Simulation summary

compound  space group  functional  DD-r²SCANH direct–fundamental gap difference Eg,dir − Eg [eV]
CaGaAlSe4  Ama2  DD-r2SCANH with spin-orbit coupling  0.18
bismuth orthoniobate (BiNbO4)  Pbcn  DD-r2SCANH with spin-orbit coupling  0.11
ordered ZnTe0.5Se0.5  R3m  DD-r2SCANH with spin-orbit coupling  0.00
Cu2Ga2TeSe3  C2  DD-r2SCANH with spin-orbit coupling  0.00
MgBe2Te3  Cc  DD-r2SCANH with spin-orbit coupling  0.59
Ga3SiCN3  Pm  DD-r2SCANH with spin-orbit coupling  0.00
Sr2F5  C2/m  DD-r2SCANH with spin-orbit coupling  0.00
orthorhombic GeS  Pnma  DD-r2SCANH with spin-orbit coupling  0.00
Rb2CdSiSe4  I-42m  DD-r2SCANH with spin-orbit coupling  0.00
chalcopyrite cadmium germanium diphosphide  -  DD-r2SCANH with spin-orbit coupling  0.00
Ba2BiNbO6  R-3  DD-r2SCANH with spin-orbit coupling  0.03
AgZn2InS4  I-4  DD-r2SCANH with spin-orbit coupling  0.00
RbAgO2  Cmcm  DD-r2SCANH with spin-orbit coupling  0.41
InAl2Sb3  Cc  DD-r2SCANH with spin-orbit coupling  0.00
LuYO2(O2)  Cm  DD-r2SCANH with spin-orbit coupling  0.12
BaCa3Pb2O8  Pm  DD-r2SCANH with spin-orbit coupling  0.25
Sr3GeO5  P4/ncc  DD-r2SCANH with spin-orbit coupling  0.00
cubic monocalcium silicate perovskite  -  DD-r2SCANH  1.09
Sr2(O2)F2  C2/m  DD-r2SCANH with spin-orbit coupling  0.34
ordered Mg0.75Hg0.25Te  I-42m  DD-r2SCANH with spin-orbit coupling  0.00
CuInSiS4  I-4  DD-r2SCANH with spin-orbit coupling  0.05
CuAlSeS  I212121  DD-r2SCANH with spin-orbit coupling  0.00
Tl2HfSe3  P21/m  DD-r2SCANH with spin-orbit coupling  0.20
K2GeSe3  P-1  DD-r2SCANH with spin-orbit coupling  0.14
Bi6UO12  R-3  DD-r2SCANH with spin-orbit coupling  0.05
Ga2Ge2O7  P21/c  DD-r2SCANH with spin-orbit coupling  0.00
Mg2ZnO3  Immm  DD-r2SCANH with spin-orbit coupling  0.59
LiBiSiO4  Pna21  DD-r2SCANH with spin-orbit coupling  0.20
RbLi2AsSe4  I-42m  DD-r2SCANH with spin-orbit coupling  0.00
Rh2UO6  P42/mnm  DD-r2SCANH with spin-orbit coupling  0.07
La4Ga2O9 cuspidine  -  DD-r2SCANH with spin-orbit coupling  0.00
K2ZnSe2  Ibam  DD-r2SCANH with spin-orbit coupling  0.00